Simulation summary

LaGaAl [C2/m] / SG4 / cell volume per atom: 22.5 Å³ per atom